HBr attack on a Ga(OH)2(H2O)-AsH2 cluster representing GaAs with Ga–As bond rupture in aqueous medium, 3 additional explicit water molecules, 1 M preassociated etchant, incoming ligand binds to the metal first by LC-ωPBE-D3(BJ)/SMD//B3LYP-D4 (remark: this method missed its lab check; includes the metal's uptake of water; the metal may hold too few waters) -> Gibbs energy of the second intermediate relative to the separated reactants (with the bond whole and a new group other than water on the metal, 25 °C) -19.0 kJ/mol
H3PO4 attack on a Si(OH)3-OSiH3 cluster representing SiO2 with Si–O bond rupture in aqueous medium, explicit solvation by 6 further H2O, 1 mol dm⁻³ etchant, by an associative mechanism by LC-ωPBE-D3(BJ)/SMD//B3LYP-D4 (remark: this method missed its lab check; a structure keeps a stray imaginary mode) -> Gibbs energy of the second intermediate relative to the separated reactants (adduct, 25 °C) 62.6 kJ/mol
the aqueous oxidation of the Si-P bond of SiH2(OH)-PH2 (a cluster model of phosphorus-doped silicon) by H2O2, 3 further explicit waters, etchant at 1 mol/L, multistep oxidation by ωB97M-V/C-PCM//B3LYP-D4 (remark: this method missed its lab check) -> Gibbs energy of the second intermediate relative to the separated reactants (adduct, 25 °C) 40.5 kJ/mol
acidic Si–O hydrolysis (cluster: SiF3-OSiH3, model for: SiO2, etchant: aq. H3O⁺), 1 additional explicit water molecule(s), etchant 1 mol/L, associative pathway by DLPNO-CCSD(T)/CBS//B3LYP-D4 plus ωB97M-V/SMD solvation (remark: this method missed its lab check; a structure keeps a stray imaginary mode; with so few waters the separated reactants lie too high, so the etchant seems too reactive) -> Gibbs energy of the second intermediate relative to the separated reactants (adduct, 25 °C) 81.3 kJ/mol
rupture of the Si–N linkage of Si(NHSiH3)(OH)2–NHSiH3 (a molecular model of silicon nitride) by HF and H3O⁺ acting together in water, extra explicit H2O: 3, etchant: 1 mol/L, preassociated, mechanism: associative by ωB97M-V/SMD//B3LYP-D4 (remark: this method missed its lab check) -> Gibbs energy of the second intermediate relative to the separated reactants (adduct, 25 °C) -20.1 kJ/mol, Gibbs energy of the second transition state relative to the separated reactants (H transfer, 25 °C) -13.7 kJ/mol, Gibbs energy of the third intermediate relative to the separated reactants (adduct, 25 °C) -48.2 kJ/mol